Calculated properties

CaAl$_2$As$_2$ [P6$_3$/mmc], on the lattice of CaTl2As2 by GW (G₀W₀@r2SCAN) → calculated VBM–CBM gap 0.53 eV
AuNaS [Cmcm] by PBE0 → calculated VBM–CBM gap 3.76 eV
Ce$_2$Rh$_3$Al [R$\bar{3}$m] by GGA-PBEsol → calculated VBM–CBM gap 0.00 eV
ordered SnS$_{0.5}$Se$_{0.5}$ [R3m] by HISS+SOC → calculated VBM–CBM gap 0.47 eV
In$_2$AlP$_2$As [P3m1] by GGA-PBEsol → calculated VBM–CBM gap 0.55 eV
NiCO$_5$ [P1], spins up-down-up-down by rVV10 → calculated VBM–CBM gap 0.72 eV
Zr$_2$TiS$_3$Se$_3$ [R3] by HSE06+D3 → calculated VBM–CBM gap 0.96 eV
PbZrSe$_3$ [Pnma] by DFT-LDA → calculated VBM–CBM gap 0.76 eV
Ba$_3$OS$_2$ [P$\bar{3}$m1], P3m1 order with 33% unlike pairs by r2SCAN+D3(BJ)-ATM → calculated VBM–CBM gap 2.46 eV
Y$_3$ScGa$_2$Se$_6$ [Cm] by HISS → calculated VBM–CBM gap 0.00 eV
NiAs-type AlAs [P6$_3$/mmc], -1% biaxial strain in the (0001) plane by mBEEF → calculated VBM–CBM gap 0.00 eV [expt.: unstrained AlAs (F-43m): band gap 2.17 eV (298 K)]
La$_8$Pt$_2$Se$_2$TeS$_3$ [C2/m], -1.5% biaxial strain in the (100) plane by HSE → calculated VBM–CBM gap 0.00 eV
Sn$_2$VMo$_2$S$_{10}$ [P$\bar{3}$m1] by HSE → calculated VBM–CBM gap 0.00 eV
CuAlSSe [Cc], P1 order with 67% unlike pairs by HSE → calculated VBM–CBM gap 2.71 eV
LuVNO [P4/mmm] by PBEsol+DMFT → calculated VBM–CBM gap 1.28 eV
HfTi$_2$SiO$_8$ [Immm], on the lattice of HfSn2SiO8 by DFT-LDA → calculated VBM–CBM gap 1.71 eV
TaWS$_2$Te$_2$ [P3m1], -3.6% biaxial strain in the (0001) plane by HSE06+D3(BJ) → calculated VBM–CBM gap 0.00 eV
body-centered cubic SF$_6$, at 6 GPa by HSE06+D3 → calculated VBM–CBM gap 9.53 eV
YAgSSe [P2$_1$], at 6 GPa by GGA-PBEsol → calculated VBM–CBM gap 0.83 eV
HfZrPtS$_6$ [Cm] by HISS → calculated VBM–CBM gap 2.26 eV
CeNiHg [P-62m] by HSE → calculated VBM–CBM gap 0.00 eV
Sc$_3$GaAl$_2$N$_6$ [Cm], -1.6% uniaxial strain along [001] by GGA-PBEsol → calculated VBM–CBM gap 2.08 eV
Ba$_2$CaRuSe$_6$ [I4/m], +2.4% biaxial strain in the (001) plane, other dimensions held by SOGGA → calculated VBM–CBM gap 0.00 eV
GdPdSn [P-62m], on the lattice of GdPdAl by GGA-PBEsol → calculated VBM–CBM gap 0.00 eV
Rb$_2$AgCrI$_6$ [P$\bar{3}$m1], no spin by DFT-LDA → calculated VBM–CBM gap 0.00 eV
Bi3SbSeTe5 [R3m] by r2SCAN+D4 → calculated VBM–CBM gap 0.60 eV
Sr4CoNi3Ga8 [Cm] by DFT-LDA → calculated VBM–CBM gap 0.00 eV
In$_2$GeS [Pmn2$_1$], at 1.5 GPa by GGA-PBEsol → calculated VBM–CBM gap 0.00 eV
TiW2AlC2 [P63/mmc], +3% biaxial strain in the (0001) plane by LAK → calculated VBM–CBM gap 0.00 eV
Ge2SeTe [Cm], +3% biaxial strain in the (001) plane by GW (G₀W₀@r2SCAN) → calculated VBM–CBM gap 0.53 eV
Zr2Ti2Mo3N7 [R3m] by optPBE-vdW → calculated VBM–CBM gap 0.00 eV
Pb$_3$CdSe$_4$ [I4/mmm] by M06-SX → calculated VBM–CBM gap 0.67 eV